{"formula": "SrZrxHf1−xO3 (x = 0.25)", "sg": "Pnma", "case": "random substitutional alloy", "xc": "r2SCAN", "mean nearest neighbour distances (Zr–O) [Å]": 2.10, "mean nearest neighbour distances (Hf–O) [Å]": 2.08}
{"formula": "tetragonal Cu2InGaTe4", "sg": "I-42m", "case": "vacancy-mediated Cu self-diffusion, ion charge: 1, path: the easiest", "xc": "HSE06 on a learned potential's paths", "migration barrier [eV]": 1.04}
{"formula": "trigonal GaAlN2", "sg": "P3m1", "case": "(10-11) surface plane, outermost layer Ga, subsurface N and, on the other side, outermost layer Al, subsurface N", "xc": "r2SCAN", "mean surface energy [J/m²]": 3.32, "mean tensile surface stress averaged over directions [N/m]": -0.1}
{"formula": "B1 sodium hydride", "case": "(100) surface plane, outermost layer NaH, subsurface NaH", "xc": "r2SCAN", "filled surface states above valence top [eV]": 0.18, "tensile surface stress averaged over directions [N/m]": 0.5}
{"formula": "monoclinic Al4SnSe7", "sg": "Pc", "case": "v_Al, 2a (0.5, 0.07, 0.0)", "xc": "HSE06", "transition level above valence band (-1/-3) [eV]": 1.74, "transition level below conduction band (-1/-3) [eV]": 1.47}
{"formula": "orpiment (arsenious sulfide)", "sg": "P21/c", "case": "H_i, at the allowed chemical potentials that minimize its formation energy", "xc": "r²SCAN+rVV10 with HSE06 band edges", "formation energy with Fermi level in mid gap [eV]": 1.29}
{"formula": "Ag3PS4", "sg": "Pmn21", "case": "Ni on Ag's site, site 4b at 0.22 0.3 0.45, in the growth that favours it most", "xc": "r²SCAN with HSE06 band edges", "formation energy with Fermi level at valence band top (charge +1) [eV]": 0.18, "formation energy with Fermi level at valence band top (charge 0) [eV]": 0.85, "formation energy with Fermi level at valence band top (charge -1) [eV]": 2.68}
{"formula": "tungstenite (tungsten(IV) sulfide)", "sg": "P63/mmc", "expt.": "cohesive energy = 5.71 eV per atom (heats of formation), density = 7.5 g/cm³ (tungstenite, hexagonal, 283 K), formation enthalpy = -259.41 kJ/mol (298 K)", "xc": "r²SCAN+rVV10", "energy above hull [meV/atom]": 0.0, "cohesive energy [eV/atom]": 5.77, "density [g/cm³]": 7.58, "formation energy with spin-orbit coupling [eV/atom]": -0.892}
{"formula": "In2O3", "case": "Cl migration by the interstitial mechanism, bixbyite, charge -1", "xc": "HSE06", "remark": "this method missed its lab check", "migration barrier (in all three dimensions) [eV]": 2.03}
{"formula": "alpha-SnSe", "sg": "Pnma", "case": "interstitial Se", "xc": "r²SCAN+rVV10 with HSE06 band edges", "remark": "further charges may be stable", "transition level above valence band (0/-2) [eV]": 0.94, "transition level below conduction band (0/-2) [eV]": 0.10}
{"formula": "monoclinic NiIr3O6", "sg": "P2/m", "case": "(11-1) surface plane, outermost layer O, subsurface 2 O", "xc": "r2SCAN", "work function [eV]": 5.08}
{"formula": "VxGe1−xO2 (x = 0.25)", "sg": "P42/mnm", "case": "random substitutional alloy", "xc": "r²SCAN+U", "formation energy [eV/atom]": -2.05}
{"formula": "orthorhombic Ba4MgSi2N6", "sg": "Fddd", "case": "v_N, Wyck. 32h, x/a = 0.09, y/b = 0.37, z/c = 0.44", "xc": "HSE06", "remark": "further charges may be stable", "transition level above valence band (+3/+2) [eV]": 0.33, "transition level below conduction band (+3/+2) [eV]": 2.23, "transition level above valence band (+2/+1) [eV]": 0.83, "transition level below conduction band (+2/+1) [eV]": 1.72}
{"formula": "CoPt7", "sg": "Fm-3m", "case": "(110) surface, ending in half a plane of Pt over CoPt3", "xc": "r2SCAN", "moment within spheres of topmost atoms (Pt) [μB]": 0.24, "moment within spheres of topmost atoms (Co) [μB]": 2.38}
{"formula": "tetragonal CaCo2As2", "sg": "I4/mmm", "case": "(101) surface plane, outermost layer As, subsurface Co", "xc": "r2SCAN", "work function [eV]": 4.76}
{"formula": "rhombohedral Ca2MnPt3", "sg": "R-3m", "case": "(0001) surface plane, outermost layer Mn, subsurface Ca", "xc": "r2SCAN", "work function [eV]": 3.12}
{"formula": "triclinic C2H10Ga2Ge4N2O12", "sg": "P-1", "case": "(1-20) surface plane, outermost layer 2 O, subsurface 2 H", "xc": "r²SCAN+rVV10", "filled surface states above valence top [eV]": 0.61, "tensile surface stress averaged over directions [N/m]": 0.5}
{"formula": "magnesium beryllium tin arsenide MgBeSn2As4", "sg": "No. 82", "case": "Sm on the Mg site, growth conditions most conducive to defect formation", "xc": "r²SCAN+rVV10 with HSE06 band edges", "formation energy with Fermi level in mid gap [eV]": 2.21}
{"formula": "La2Pd4P3", "sg": "I-4m2", "case": "(101) surface, ending in Pd over P, Pd, P, Pd and P", "xc": "r2SCAN", "work function [eV]": 4.71}
{"formula": "triclinic NaAg2IrBr8", "sg": "P-1", "xc": "r²SCAN+rVV10", "computed band gap [eV]": 0.00}
{"formula": "monoclinic Sr2Ge3O8", "sg": "C2/m", "case": "Ge-site vanadium, Wyck. 4h, x/a = 0, y/b = 0.26, z/c = 0.5", "xc": "r²SCAN with HSE06 band edges", "zero phonon line (electron capture at charge +1) [eV]": 2.51, "relaxation energy (electron capture at charge +1) [eV]": 0.97, "mean phonon energy (electron capture at charge +1) [meV]": 73, "lower bound on the Huang Rhys factor (electron capture at charge +1)": 13.4, "classical barrier to nonradiative capture (electron capture at charge +1) [eV]": 0.61, "emission peak if radiative (electron capture at charge +1) [eV]": 1.54}
{"formula": "monoclinic ZrCr5P3", "sg": "P21/m", "case": "(100) surface plane, outermost layer Cr, subsurface P", "xc": "r2SCAN", "outer atoms move out from slab middle (Cr) [Å]": -0.06}
{"formula": "NixZn1−xWO4 (x = 0.5)", "sg": "P2/c", "case": "random substitutional alloy", "xc": "HSE06", "computed band gap [eV]": 4.15}
{"formula": "orthorhombic distrontium silicide", "sg": "Pnma", "case": "Ba_Sr, 4c position, (x, y, z) = (0.02, 0.25, 0.17), growth chemical potentials minimizing the defect's E_form", "xc": "r²SCAN with HSE06 band edges", "formation energy with Fermi level at valence band top (charge 0) [eV]": 0.10}
{"formula": "ZnInON", "sg": "Pmc21", "case": "(110) surface, ending in ZnInON over ZnInON, from the bulk band edges", "xc": "r2SCAN", "electron affinity [eV]": 5.13}
{"formula": "Nb4VS8", "sg": "P63/mmc", "case": "(0001) surface, ending in 4 S over 4 Nb", "xc": "r2SCAN", "work function [eV]": 6.16}
{"formula": "tetragonal GdRu2P2", "sg": "I4/mmm", "case": "(101) surface plane, outermost layer P, subsurface Ru", "xc": "r2SCAN", "outer atoms move out from slab middle (P) [Å]": 0.04}
{"formula": "cubic IrSbTe", "sg": "P213", "case": "F_Te", "xc": "r²SCAN with HSE06 band edges", "remark": "further charges may be stable", "transition level above valence band (+1/0) [eV]": 1.23, "transition level below conduction band (+1/0) [eV]": 0.03}
{"formula": "monoclinic Cu3Ga3Te4Se2", "sg": "C2", "case": "Te_Se, Wyckoff position 2b at (0, 0.75, 0.5), most favourable chemical potential limit for the defect", "xc": "r²SCAN+rVV10 with HSE06 band edges", "formation energy with Fermi level in mid gap [eV]": -0.09}
{"formula": "cubic BaHg", "sg": "Pm-3m", "case": "(111) surface plane, outermost layer a half layer of Hg, subsurface Ba", "xc": "r2SCAN", "tensile surface stress averaged over directions [N/m]": 0.6}
{"formula": "monoclinic Ba2Hf3O8", "sg": "C2/m", "case": "Hf-site vanadium, Wyck. 4h, x/a = 0, y/b = 0.26, z/c = 0.5", "xc": "r²SCAN with HSE06 band edges", "unpaired electrons (charge +1)": 0.00, "unpaired electrons (charge 0)": 1, "unpaired electrons (charge -1)": 2, "unpaired electrons (charge -2)": 3}
{"formula": "Cd3SeS2", "sg": "Fdd2", "case": "In on Cd's site, site 16b at 0.01 0.08 0.5", "xc": "r²SCAN+rVV10 with HSE06 band edges", "transition level above valence band (+1/0) [eV]": 1.87, "transition level below conduction band (+1/0) [eV]": 0.02}